First-principles data

trigonal TaNb2N3 [P-3m1]
functional: PBE
lattice constant a: 3.131 Å
lattice constant c: 7.634 Å
density: 10.47 g/cm³
mean distance to the nearest neighbour: 2.201 Å

trigonal HgCd7S6Te2 [P3m1], under biaxial strain of +1% in the (0001) plane
functional: PBEsol
lattice constant a: 4.280 Å
lattice constant c: 27.59 Å
density: 5.444 g/cm³
mean distance to the nearest neighbour: 2.566 Å
shortest distance from Cd to its first shell of neighbours: 2.511 Å
longest distance from Cd to its first shell of neighbours: 2.827 Å